First-principles data

compound, symmetry, method, remark, bulk modulus [GPa]
monoclinic ordered KO₃I₀.₅Cl₀.₅, "Pm, monoclinic", MACE-MPA-0 (machine-learned potential), -, 16
orthorhombic Sr₈MgIn₂ intermetallic, "Immm, orthorhombic", PET-OMat-S (machine-learned potential), -, 16
tetragonal Mn₂CrGeN, "I4/mcm, tetragonal", DFT-PBEsol, doubtful, 228
tetragonal ordered Sr₀.₅Ca₀.₅AgF₄, "I422, tetragonal", SevenNet-l3i5 (machine-learned potential), -, 61